As measured, Sc2(SeO3)3 (amorphous) has a formation enthalpy of -660.91 kcal/mol (298 K, solution calorimetry). We ran r2SCAN+rVV10 on Sc2(SeO3)3 [R3m] and found that its E_form is -1.9 eV/atom.

We ran r2SCAN+rVV10 on IrSbTe4 [Pca21] and found that its cell volume per atom is 27 A^3/atom.

When BaY2Mg2C3 [P-1] is calculated with r2SCAN meta-GGA, the E_form is -0.2 eV/atom.

When Ti9N [R-3m] (u: 3.7, double counting: fixed, bands: pbesol, kelvin: 600) is calculated with PBEsol+DMFT at 600 K with U = 3.7 eV and a fixed double counting, the spectral weight on magnetic ions normalised to the total at the poorer edge of the DMFT energy gap, assigned 0 if there is no gap or a broad band sets it is 0.00 %.

We ran PBEsol with spin-orbit coupling, self-consistent on Fe3Pd2Pt [Cmmm] and found that its MAE per unit volume K from self-consistent PBEsol calculations is 3.15 MJ/m³ and its magnetic anisotropy energy (MAE) per magnetic atom from self-consistent PBEsol calculations is 0.541 meV.

We ran r2SCAN meta-GGA on Ba4CaGe [R-3m] and found that its E_form is -0.1 eV/atom.

When MnGeTeO6 [P321] is calculated with r2SCAN+U+rVV10, the cell volume per atom is 11 A^3/atom.

We ran r2SCAN meta-GGA on Ti9PbSi2C6 [P63/mmc] and found that its magnetic moment is 0.0 μB/atom.